Calculated properties

Task: estimate the RPBE result for an isolated Cr adatom at the A step of stepped Ru(0001) (square microfacet) (remark: the same calculation in r2SCAN+rVV10 missed its lab check on barriers; functionals disagree on its spin).
Answer: upper-terrace surface diffusion activation energy, hop mechanism 0.208 eV, hopping activation energy along the base of the step 0.520 eV, E$_{hop}$ for descent over the step (from the upper edge) 0.425 eV, Ehrlich–Schwoebel barrier for hopping (step-descent saddle energy minus terrace saddle energy) 0.399 eV, step-down diffusion barrier via atomic exchange, relative to the upper-edge site 0.470 eV and ES barrier for descent by exchange, E$_{saddle}$(step) − E$_{saddle}$(terrace) 0.444 eV